DFT results

[ωB97M-V//ωB97X-D3(BJ)] reaction W(CO)3(g) + e⁻ → W(CO)2⁺(g) + CO(g) + 2e⁻ (remark: not checked against measurements; unsure, as CCSD(T) disagrees; a ground state's spin is unsure): thermodynamic threshold energy at 0 K = 9.69 eV
[ωB97M-V//ωB97X-D3(BJ)] the gas-phase ion-pair formation e⁻ + Ni(CO)(PMe3) → Ni(CO)⁻ + PMe3⁺ + e⁻ (remark: not checked against measurements): thermodynamic threshold energy at 0 K = 9.22 eV